Simulation summary

crystal	case	functional	remark	A_iso(¹⁷O) [MHz]	¹⁷O hyperfine principal value (smallest in magnitude) [MHz]	¹⁷O hyperfine principal value (intermediate in magnitude) [MHz]	oxygen-17 principal hyperfine parameter A of largest magnitude [MHz]
InGaZnO4 with an amorphous structure	O atom (neighbours Ga at 1.91 Å (which has 4 O), In at 2.08 Å (4 O), In at 2.16 Å (5 O), Zn at 2.25 Å (6 O); 2.68 Å from the defect) at an O vacancy (charge +1; the missing O was bonded to 2 In and 2 Ga; nearest metals In at 2.0 Å, Ga at 2.1 Å, Ga at 2.3 Å, In at 2.6 Å and Zn at 2.9 Å)	HSE06 on r²SCAN geometries	not checked against measurements; a learned potential made the glass; it may ionize in a larger cell; this form is never the stable one in HSE06	-65.0	-56.9	-57.7	-80.2